DFT results

With RPBE//rev-vdW-DF2, we obtain for the elementary step cyclo[CH(CH3)CH2CH2CH2CH2CH2]* → cyclo[C(CH3)CH2CH2CH2CH2CH2]* + H* on the Mo(110) surface an energy of the transition state relative to the gas-phase reactant of 1.69 eV.
With r2SCAN+rVV10//rev-vdW-DF2, we obtain for the reaction NH3* → NH2* + H* on Ru(0001) precovered with 1.3 chd per nm² (1.59 nm² cell, chd: 1,3-cyclohexadiene) (remark: the same calculation in rev-vdW-DF2 missed its lab check on clean surfaces' barriers; the search may have missed a lower arrangement of the layer; any barrier to entering the layer is left out) an energy of the transition state relative to the gas-phase reactant of 0.12 eV.
With r2SCAN+rVV10//rev-vdW-DF2, we obtain for the reaction N2H4* → NH2NH* + H* on Rh(111) precovered with 1.3 acac per nm² (1.57 nm² cell, acac: acetylacetonate) (remark: the same calculation in rev-vdW-DF2 missed its lab check on clean surfaces' barriers; any barrier to entering the layer is left out; the slab's lower magnetic state isn't used) an energy of the transition state relative to the gas-phase reactant of -0.99 eV.